Computed values

Si, Zn(Si)–N(Si) complex, charge 0, spin 1/2, about Cs symmetry, nucleus: Si with 4 Si at 2.36 to 2.37 Å, 3.85 Å from the atom with the most spin, mean of 2 alike
functional: HSE06
remark: the isotropic part lacks core polarization
isotropic ²⁹Si hyperfine coupling a: -6.67 MHz
axial ²⁹Si hyperfine coupling b (A∥ = a + 2b): -2.71 MHz